PBEsol gives rhombohedral Ge5SSe2Te2 (R3m, rhombohedral) (+1% (0001) biaxial strain) (remark: without LO-TO splitting) a highest zone-center phonon of 223 cm-1.